## cubic La₂MgAg in Fm-3m
r2SCAN results
formation energy per atom: -0.13 eV per atom

## tetragonal RbAgO in I4/mmm
r²SCAN+rVV10 results
crystal density: 4.89 g/cm³
cohesive energy: 3.14 eV per atom

## Ti2CrC3 in Immm
r2SCAN results
crystal density: 5.26 g/cm³
cohesive energy: 6.54 eV per atom
density of states at the Fermi level: 0.355 per eV per atom

## monoclinic ScCrN₂ in C2/m
HSE06 results
theoretical E_g (direct): 2.22 eV